Within r2SCAN+SOC, holes in RhAsP [P21/c, no. 14] (remark: The undoped crystal's own electrons and holes change the coefficient by 10 μV/K or more up to 10¹⁸ per cm³ at 600 K and up to 10¹⁹ at 900 K, and the second set's often at heavier doping and lower temperature too. Those values hang on the gap, and on giving electrons and holes the same relaxation time. r2SCAN usually makes a gap too narrow. HSE06 gives these bands a gap of 0.87 eV) is found to have a 600 K Seebeck coefficient when doped to 1e+18 carriers per cubic centimeter of 491 uV/K, a 600 K Seebeck coefficient when doped to 1e+19 carriers per cubic centimeter of 389 uV/K, a 600 K Seebeck coefficient when doped to 1e+20 carriers per cubic centimeter of 208 uV/K and a 600 K Seebeck coefficient when doped to 1e+21 carriers per cubic centimeter of 86 uV/K.
Holes in MgSi2B12 [Pnma, no. 62] was studied in HSE06+SOC, where its 600 K Seebeck coefficient when doped to 1e+18 carriers per cubic centimeter equals 695 uV/K, its 600 K Seebeck coefficient when doped to 1e+19 carriers per cubic centimeter equals 497 uV/K, its 600 K Seebeck coefficient when doped to 1e+20 carriers per cubic centimeter equals 299 uV/K and its 600 K Seebeck coefficient when doped to 1e+21 carriers per cubic centimeter equals 108 uV/K.
Holes in AgBiSeS [P63mc, no. 186] was studied in r2SCAN+SOC (remark: The undoped crystal's own electrons and holes change the coefficient by 10 μV/K or more up to 10¹⁹ per cm³ at 600 K and up to 10²⁰ at 900 K, and the second set's often at heavier doping and lower temperature too. Those values, of which some even have their sign reversed, hang on the gap, and on giving electrons and holes the same relaxation time. r2SCAN usually makes a gap too narrow. HSE06 gives these bands a gap of 0.85 eV), where its 600 K Seebeck coefficient when doped to 1e+18 carriers per cubic centimeter equals 238 uV/K, its 600 K Seebeck coefficient when doped to 1e+19 carriers per cubic centimeter equals 575 uV/K, its 600 K Seebeck coefficient when doped to 1e+20 carriers per cubic centimeter equals 388 uV/K and its 600 K Seebeck coefficient when doped to 1e+21 carriers per cubic centimeter equals 196 uV/K.
Electrons in CuHg2AlS4 [I-4] was studied in r2SCAN+SOC (remark: The undoped crystal's own electrons and holes change the coefficient by 10 μV/K or more up to 10¹⁸ per cm³ at 600 K and up to 10¹⁹ at 900 K, and the second set's often at heavier doping and lower temperature too. Those values hang on the gap, and on giving electrons and holes the same relaxation time. r2SCAN usually makes a gap too narrow. HSE06 gives these bands a gap of 1.33 eV), where its 600 K Seebeck coefficient when doped to 1e+18 carriers per cubic centimeter equals -305 uV/K, its 600 K Seebeck coefficient when doped to 1e+19 carriers per cubic centimeter equals -147 uV/K and its 600 K Seebeck coefficient when doped to 1e+20 carriers per cubic centimeter equals -53 uV/K.
Within HSE06+SOC, electrons in CaGa2As2 [P63/mmc, no. 194] is found to have a 600 K Seebeck coefficient when doped to 1e+18 carriers per cubic centimeter of -470 uV/K, a 600 K Seebeck coefficient when doped to 1e+19 carriers per cubic centimeter of -321 uV/K, a 600 K Seebeck coefficient when doped to 1e+20 carriers per cubic centimeter of -168 uV/K and a 600 K Seebeck coefficient when doped to 1e+21 carriers per cubic centimeter of -88 uV/K.
Electrons in PtGeS [Pca21, no. 29] was studied in r2SCAN+SOC (remark: The undoped crystal's own electrons and holes change the coefficient by 10 μV/K or more up to 10¹⁸ per cm³ at 900 K, and the second set's often at heavier doping and lower temperature too. Those values hang on the gap, and on giving electrons and holes the same relaxation time. r2SCAN usually makes a gap too narrow. HSE06 gives these bands a gap of 1.39 eV), where its 600 K Seebeck coefficient when doped to 1e+18 carriers per cubic centimeter equals -538 uV/K, its 600 K Seebeck coefficient when doped to 1e+19 carriers per cubic centimeter equals -344 uV/K, its 600 K Seebeck coefficient when doped to 1e+20 carriers per cubic centimeter equals -174 uV/K and its 600 K Seebeck coefficient when doped to 1e+21 carriers per cubic centimeter equals -80 uV/K.
Within HSE06+SOC, electrons in BaSrCaSeO6 [F-43m, no. 216] is found to have a 600 K Seebeck coefficient when doped to 1e+18 carriers per cubic centimeter of -498 uV/K, a 600 K Seebeck coefficient when doped to 1e+19 carriers per cubic centimeter of -302 uV/K, a 600 K Seebeck coefficient when doped to 1e+20 carriers per cubic centimeter of -130 uV/K and a 600 K Seebeck coefficient when doped to 1e+21 carriers per cubic centimeter of -76 uV/K.
Within HSE06+SOC, electrons in Be2Sn2As3P [C2] is found to have a 600 K Seebeck coefficient when doped to 1e+18 carriers per cubic centimeter of -550 uV/K, a 600 K Seebeck coefficient when doped to 1e+19 carriers per cubic centimeter of -354 uV/K, a 600 K Seebeck coefficient when doped to 1e+20 carriers per cubic centimeter of -177 uV/K and a 600 K Seebeck coefficient when doped to 1e+21 carriers per cubic centimeter of -95 uV/K.
Electrons in Ag2MgGaF7 [Imma] was studied in HSE06+SOC, where its 600 K Seebeck coefficient when doped to 1e+18 carriers per cubic centimeter equals -505 uV/K, its 600 K Seebeck coefficient when doped to 1e+19 carriers per cubic centimeter equals -309 uV/K and its 600 K Seebeck coefficient when doped to 1e+20 carriers per cubic centimeter equals -132 uV/K.
Holes in Ba3Al2S6 [C2/c, no. 15] was studied in r2SCAN+SOC, where its 600 K Seebeck coefficient when doped to 1e+18 carriers per cubic centimeter equals 677 uV/K, its 600 K Seebeck coefficient when doped to 1e+19 carriers per cubic centimeter equals 479 uV/K, its 600 K Seebeck coefficient when doped to 1e+20 carriers per cubic centimeter equals 284 uV/K and its 600 K Seebeck coefficient when doped to 1e+21 carriers per cubic centimeter equals 110 uV/K.
Electrons in Bi4V2O11 [Cm, no. 8] was studied in HSE06+SOC, where its 600 K Seebeck coefficient when doped to 1e+18 carriers per cubic centimeter equals -593 uV/K, its 600 K Seebeck coefficient when doped to 1e+19 carriers per cubic centimeter equals -396 uV/K, its 600 K Seebeck coefficient when doped to 1e+20 carriers per cubic centimeter equals -209 uV/K and its 600 K Seebeck coefficient when doped to 1e+21 carriers per cubic centimeter equals -73 uV/K.
Within r2SCAN+SOC, holes in TbIr3B2 [P6/mmm] (remark: The undoped crystal's own electrons and holes change the coefficient by 10 μV/K or more up to 10²¹ per cm³ at 300 K, up to 10²¹ at 600 K and up to 10²¹ at 900 K, and the second set's often at heavier doping and lower temperature too. Those values, of which some even have their sign reversed, hang on the overlap, and on giving electrons and holes the same relaxation time. r2SCAN can close a real gap. In the DFT code and without spin-orbit coupling, HSE06 gives these bands no gap) is found to have a 600 K Seebeck coefficient when doped to 1e+18 carriers per cubic centimeter of -21 uV/K, a 600 K Seebeck coefficient when doped to 1e+19 carriers per cubic centimeter of -21 uV/K, a 600 K Seebeck coefficient when doped to 1e+20 carriers per cubic centimeter of -21 uV/K and a 600 K Seebeck coefficient when doped to 1e+21 carriers per cubic centimeter of -20 uV/K.
Electrons in C16H11Cl4CsO6 [P-1, no. 2] was studied in r2SCAN+SOC, where its 600 K Seebeck coefficient when doped to 1e+18 carriers per cubic centimeter equals -721 uV/K, its 600 K Seebeck coefficient when doped to 1e+19 carriers per cubic centimeter equals -523 uV/K, its 600 K Seebeck coefficient when doped to 1e+20 carriers per cubic centimeter equals -325 uV/K and its 600 K Seebeck coefficient when doped to 1e+21 carriers per cubic centimeter equals -130 uV/K.
Electrons in PtSnTe [Pca21, no. 29] was studied in HSE06+SOC, where its 600 K Seebeck coefficient when doped to 1e+18 carriers per cubic centimeter equals 87 uV/K, its 600 K Seebeck coefficient when doped to 1e+19 carriers per cubic centimeter equals -68 uV/K, its 600 K Seebeck coefficient when doped to 1e+20 carriers per cubic centimeter equals -142 uV/K and its 600 K Seebeck coefficient when doped to 1e+21 carriers per cubic centimeter equals -61 uV/K.
Within r2SCAN+SOC, electrons in CuC3N3H4Br [P-1, no. 2] is found to have a 600 K Seebeck coefficient when doped to 1e+18 carriers per cubic centimeter of -772 uV/K, a 600 K Seebeck coefficient when doped to 1e+19 carriers per cubic centimeter of -574 uV/K, a 600 K Seebeck coefficient when doped to 1e+20 carriers per cubic centimeter of -376 uV/K and a 600 K Seebeck coefficient when doped to 1e+21 carriers per cubic centimeter of -176 uV/K.
Within r2SCAN+SOC, holes in In4Se3 [Pnnm, no. 58] (remark: The undoped crystal's own electrons and holes change the coefficient by 10 μV/K or more up to 10¹⁸ per cm³ at 600 K and up to 10¹⁹ at 900 K, and the second set's often at heavier doping and lower temperature too. Those values, of which some even have their sign reversed, hang on the gap, and on giving electrons and holes the same relaxation time. r2SCAN usually makes a gap too narrow. HSE06 gives these bands a gap of 0.59 eV) is found to have a 600 K Seebeck coefficient when doped to 1e+18 carriers per cubic centimeter of 366 uV/K, a 600 K Seebeck coefficient when doped to 1e+19 carriers per cubic centimeter of 259 uV/K, a 600 K Seebeck coefficient when doped to 1e+20 carriers per cubic centimeter of 100 uV/K and a 600 K Seebeck coefficient when doped to 1e+21 carriers per cubic centimeter of 42 uV/K.
Within HSE06+SOC, holes in BaMoO4 [I41/amd, no. 141] is found to have a 600 K Seebeck coefficient when doped to 1e+18 carriers per cubic centimeter of 848 uV/K, a 600 K Seebeck coefficient when doped to 1e+19 carriers per cubic centimeter of 649 uV/K, a 600 K Seebeck coefficient when doped to 1e+20 carriers per cubic centimeter of 451 uV/K and a 600 K Seebeck coefficient when doped to 1e+21 carriers per cubic centimeter of 254 uV/K.
Electrons in Cu2HgGeTe2Se2 [C2, no. 5] was studied in r2SCAN+SOC (remark: The undoped crystal's own electrons and holes change the coefficient by 10 μV/K or more up to 10¹⁹ per cm³ at 300 K, up to 10¹⁹ at 600 K and up to 10²⁰ at 900 K, and the second set's often at heavier doping and lower temperature too. Those values hang on the overlap, and on giving electrons and holes the same relaxation time. r2SCAN can close a real gap. HSE06 gives these bands a gap of 0.34 eV), where its 600 K Seebeck coefficient when doped to 1e+18 carriers per cubic centimeter equals -69 uV/K, its 600 K Seebeck coefficient when doped to 1e+19 carriers per cubic centimeter equals -89 uV/K and its 600 K Seebeck coefficient when doped to 1e+20 carriers per cubic centimeter equals -95 uV/K.
Holes in CaTi2O5 [Pmmn, no. 59] was studied in r2SCAN+SOC, where its 600 K Seebeck coefficient when doped to 1e+18 carriers per cubic centimeter equals 823 uV/K, its 600 K Seebeck coefficient when doped to 1e+19 carriers per cubic centimeter equals 625 uV/K, its 600 K Seebeck coefficient when doped to 1e+20 carriers per cubic centimeter equals 427 uV/K and its 600 K Seebeck coefficient when doped to 1e+21 carriers per cubic centimeter equals 235 uV/K.
Within r2SCAN+SOC, holes in Ag3GeF7 [Cm, no. 8] (remark: The undoped crystal's own electrons and holes change the coefficient by 10 μV/K or more up to 10¹⁹ per cm³ at 900 K, and the second set's often at heavier doping and lower temperature too. Those values hang on the gap, and on giving electrons and holes the same relaxation time. r2SCAN usually makes a gap too narrow. HSE06 gives these bands a gap of 2.51 eV; The holes are so heavy that they may hop rather than move in bands, which the calculation assumes) is found to have a 600 K Seebeck coefficient when doped to 1e+18 carriers per cubic centimeter of 795 uV/K, a 600 K Seebeck coefficient when doped to 1e+19 carriers per cubic centimeter of 597 uV/K, a 600 K Seebeck coefficient when doped to 1e+20 carriers per cubic centimeter of 399 uV/K and a 600 K Seebeck coefficient when doped to 1e+21 carriers per cubic centimeter of 198 uV/K.
Within r2SCAN+SOC, electrons in Bi2GeTe4 [R-3m, no. 166] (remark: The undoped crystal's own electrons and holes change the coefficient by 10 μV/K or more up to 10¹⁸ per cm³ at 300 K, up to 10¹⁹ at 600 K and up to 10²⁰ at 900 K, and the second set's often at heavier doping and lower temperature too. Those values, of which some even have their sign reversed, hang on the gap, and on giving electrons and holes the same relaxation time. r2SCAN usually makes a gap too narrow. HSE06 gives these bands a gap of 0.07 eV) is found to have a 600 K Seebeck coefficient when doped to 1e+18 carriers per cubic centimeter of 59 uV/K, a 600 K Seebeck coefficient when doped to 1e+19 carriers per cubic centimeter of -15 uV/K and a 600 K Seebeck coefficient when doped to 1e+20 carriers per cubic centimeter of -103 uV/K.
Within r2SCAN+SOC, holes in Al2HfO5 [Cmcm, no. 63] is found to have a 600 K Seebeck coefficient when doped to 1e+18 carriers per cubic centimeter of 724 uV/K, a 600 K Seebeck coefficient when doped to 1e+19 carriers per cubic centimeter of 527 uV/K, a 600 K Seebeck coefficient when doped to 1e+20 carriers per cubic centimeter of 334 uV/K and a 600 K Seebeck coefficient when doped to 1e+21 carriers per cubic centimeter of 169 uV/K.
Within HSE06+SOC, holes in HfTiO4 [P1, no. 1] is found to have a 600 K Seebeck coefficient when doped to 1e+18 carriers per cubic centimeter of 796 uV/K, a 600 K Seebeck coefficient when doped to 1e+19 carriers per cubic centimeter of 598 uV/K, a 600 K Seebeck coefficient when doped to 1e+20 carriers per cubic centimeter of 401 uV/K and a 600 K Seebeck coefficient when doped to 1e+21 carriers per cubic centimeter of 213 uV/K.
Electrons in BaMgTe2O7 [Ama2, no. 40] was studied in r2SCAN+SOC, where its 600 K Seebeck coefficient when doped to 1e+18 carriers per cubic centimeter equals -646 uV/K, its 600 K Seebeck coefficient when doped to 1e+19 carriers per cubic centimeter equals -447 uV/K, its 600 K Seebeck coefficient when doped to 1e+20 carriers per cubic centimeter equals -250 uV/K and its 600 K Seebeck coefficient when doped to 1e+21 carriers per cubic centimeter equals -65 uV/K.
Electrons in In4AsP3 [P-43m, no. 215] was studied in HSE06+SOC, where its 600 K Seebeck coefficient when doped to 1e+18 carriers per cubic centimeter equals -257 uV/K and its 600 K Seebeck coefficient when doped to 1e+19 carriers per cubic centimeter equals -101 uV/K.
Holes in CuAlTeSe [Cc, no. 9] was studied in HSE06+SOC, where its 600 K Seebeck coefficient when doped to 1e+18 carriers per cubic centimeter equals 579 uV/K, its 600 K Seebeck coefficient when doped to 1e+19 carriers per cubic centimeter equals 385 uV/K, its 600 K Seebeck coefficient when doped to 1e+20 carriers per cubic centimeter equals 216 uV/K and its 600 K Seebeck coefficient when doped to 1e+21 carriers per cubic centimeter equals 101 uV/K.
Within r2SCAN+SOC, holes in Ga2Te5 [I4/m, no. 87] (remark: The undoped crystal's own electrons and holes change the coefficient by 10 μV/K or more up to 10¹⁸ per cm³ at 900 K, and the second set's often at heavier doping and lower temperature too. Those values hang on the gap, and on giving electrons and holes the same relaxation time. r2SCAN usually makes a gap too narrow. HSE06 gives these bands a gap of 1.44 eV) is found to have a 600 K Seebeck coefficient when doped to 1e+18 carriers per cubic centimeter of 690 uV/K, a 600 K Seebeck coefficient when doped to 1e+19 carriers per cubic centimeter of 492 uV/K, a 600 K Seebeck coefficient when doped to 1e+20 carriers per cubic centimeter of 293 uV/K and a 600 K Seebeck coefficient when doped to 1e+21 carriers per cubic centimeter of 100 uV/K.
Holes in Cs2PSe5 [P-1, no. 2] was studied in HSE06+SOC, where its 600 K Seebeck coefficient when doped to 1e+18 carriers per cubic centimeter equals 685 uV/K, its 600 K Seebeck coefficient when doped to 1e+19 carriers per cubic centimeter equals 487 uV/K, its 600 K Seebeck coefficient when doped to 1e+20 carriers per cubic centimeter equals 289 uV/K and its 600 K Seebeck coefficient when doped to 1e+21 carriers per cubic centimeter equals 99 uV/K.
Within HSE06+SOC, electrons in BaPtGe [P213, no. 198] is found to have a 600 K Seebeck coefficient when doped to 1e+18 carriers per cubic centimeter of 12 uV/K, a 600 K Seebeck coefficient when doped to 1e+19 carriers per cubic centimeter of 12 uV/K, a 600 K Seebeck coefficient when doped to 1e+20 carriers per cubic centimeter of 12 uV/K and a 600 K Seebeck coefficient when doped to 1e+21 carriers per cubic centimeter of 8 uV/K.
Holes in TiFe4Si3 [P4/mmm, no. 123] was studied in HSE06+SOC, where its 600 K Seebeck coefficient when doped to 1e+18 carriers per cubic centimeter equals 605 uV/K, its 600 K Seebeck coefficient when doped to 1e+19 carriers per cubic centimeter equals 408 uV/K, its 600 K Seebeck coefficient when doped to 1e+20 carriers per cubic centimeter equals 221 uV/K and its 600 K Seebeck coefficient when doped to 1e+21 carriers per cubic centimeter equals 75 uV/K.
Within r2SCAN+SOC, holes in Ba3CaTi2O8 [P-3m1, no. 164] is found to have a 600 K Seebeck coefficient when doped to 1e+18 carriers per cubic centimeter of 841 uV/K, a 600 K Seebeck coefficient when doped to 1e+19 carriers per cubic centimeter of 642 uV/K, a 600 K Seebeck coefficient when doped to 1e+20 carriers per cubic centimeter of 444 uV/K and a 600 K Seebeck coefficient when doped to 1e+21 carriers per cubic centimeter of 245 uV/K.
Within HSE06+SOC, holes in Cs2SiP2 [Ibam, no. 72] is found to have a 600 K Seebeck coefficient when doped to 1e+18 carriers per cubic centimeter of 595 uV/K, a 600 K Seebeck coefficient when doped to 1e+19 carriers per cubic centimeter of 398 uV/K, a 600 K Seebeck coefficient when doped to 1e+20 carriers per cubic centimeter of 212 uV/K and a 600 K Seebeck coefficient when doped to 1e+21 carriers per cubic centimeter of 73 uV/K.